Compound & Space group & Case & Method & Result \\
\hline
tetragonal CaCu3Si & I4mm & on the lattice of CaPt3Si & HISS & density of states N(E) averaged over approximately EF ± 0.2 eV 0.346 states/eV per atom \\
cubic Pt3Ga & Pm-3m & on the lattice of Pt3Sn & DFT-PBEsol & density of states N(E) averaged over approximately EF ± 0.2 eV 0.739 states/eV per atom; Fermi-surface average of vF 3.237 10⁵ m/s \\
tetragonal Nb2W & I4/mmm & - & DFT-HSE06 & density of states N(E) averaged over approximately EF ± 0.2 eV 0.861 states/eV per atom; Fermi-surface average of vF 5.665 10⁵ m/s \\
hexagonal Mo2SnC & P-6m2 & - & mBEEF & density of states N(E) averaged over approximately EF ± 0.2 eV 0.718 states/eV per atom; Fermi-surface average of vF 4.569 10⁵ m/s \\